Calculated properties

Formula	System	Functional	Remark	Result
near-interface W_Hf in an a-HfO₂/a-SiO₂ stack	site in the amorphous HfO₂ film, 0.3 Å off interface 2, CN = 7 (O)	TASK	one site in one model; a metastable level in HSE06; includes a wider rearrangement of the stack; not converged with the cell's size; the same calculation in HSE06 missed its lab check	transition level above valence band of amorphous HfO2 (0/-2) 3.64 eV
interstitial O near the interface of amorphous HfO2 on amorphous Al2O3	1.7 Å into the amorphous Al2O3 from interface 1, bonded to 2 Al + 1 Hf at charge +2, bonded to 3 Al at charge -2	r2SCAN meta-GGA	one site in one model; a metastable level in HSE06; its depth differs with its charge; the same calculation in HSE06 missed its lab check	transition level above valence band of amorphous HfO2 (0/-1) 1.40 eV